{"formula": "C₂₂Br₁₄", "sg": "C2/m", "xc": "rVV10", "lowest optical-branch frequency at the BZ center (negative for an imaginary mode) [cm^-1]": -29.75}
{"formula": "Sc3Au2Hg", "sg": "P4/mmm", "xc": "PET-OMat-S (machine-learned potential)", "lowest optical-branch frequency at the BZ center (negative for an imaginary mode) [cm^-1]": 47.55}
{"formula": "C₁₀H₁₀Cl₂CdN₆O₂", "sg": "P1̄", "case": "at 3 GPa", "xc": "PET-OMat-S+D3(BJ) (machine-learned potential)", "lowest optical-branch frequency at the BZ center (negative for an imaginary mode) [cm^-1]": 34.16}
{"formula": "FeCo₃Ni₃", "sg": "P6₃/m", "xc": "r2SCAN", "lowest optical-branch frequency at the BZ center (negative for an imaginary mode) [cm^-1]": 161.8}
{"formula": "Mg₃AsCl₃", "sg": "Pm", "xc": "PBEsol", "lowest optical-branch frequency at the BZ center (negative for an imaginary mode) [cm^-1]": 53.16}
{"formula": "Rb₂Pb₂PAs", "sg": "P3m1", "xc": "r2SCAN", "lowest optical-branch frequency at the BZ center (negative for an imaginary mode) [cm^-1]": 29.47}
{"formula": "Ba₂GaNbO₆", "sg": "P4/mmm", "case": "-2.4% uniaxial strain along [100]", "xc": "r2SCAN", "lowest optical-branch frequency at the BZ center (negative for an imaginary mode) [cm^-1]": -161.8}
{"formula": "C₁₀ZnMn₂O₁₀", "sg": "P1̄", "xc": "rVV10", "lowest optical-branch frequency at the BZ center (negative for an imaginary mode) [cm^-1]": 50.65}
{"formula": "C6H11I3N2O", "sg": "P21/c", "xc": "PBEsol", "lowest optical-branch frequency at the BZ center (negative for an imaginary mode) [cm^-1]": 12.08}
{"formula": "PtAgCu2", "sg": "P2/m", "xc": "LDA", "lowest optical-branch frequency at the BZ center (negative for an imaginary mode) [cm^-1]": 63.47}
{"formula": "Hg₄Zn₃Se₂Te₅", "sg": "R3m", "xc": "Stillinger-Weber (force field)", "lowest optical-branch frequency at the BZ center (negative for an imaginary mode) [cm^-1]": 19.15}
{"formula": "LaCu2O4", "sg": "I41/a", "xc": "MACE-MPA-0 (machine-learned potential)", "lowest optical-branch frequency at the BZ center (negative for an imaginary mode) [cm^-1]": 125.8}